Simulation summary

| compound | symmetry | theory | magnetization [T] | spin polarization at the Fermi level [%] |
|---|---|---|---|---|
| Fr2 I6 Mn1 | Fm-3m, #225 | r²SCAN+U+rVV10 | 0.095 | 65 |